Computed values

When TiPtAl<sub>2</sub> (space group P4/mmm, tetragonal) is calculated with PBEsol, the cell volume per atom is 15.0 A^3/atom. When Ti<sub>3</sub>NbCoAl<sub>5</sub> (space group P4mm, tetragonal) (-2% uniaxial strain along [001]) is calculated with PET-OMAD-S (machine-learned potential), the cell volume per atom is 14.9 A^3/atom. We ran PBEsol on In<sub>2</sub>CoSn (space group F-43m, cubic) and found that its cell volume per atom is 19.9 A^3/atom. When HfSe (space group Cmcm, orthorhombic) is calculated with PBEsol, the cell volume per atom is 18.6 A^3/atom.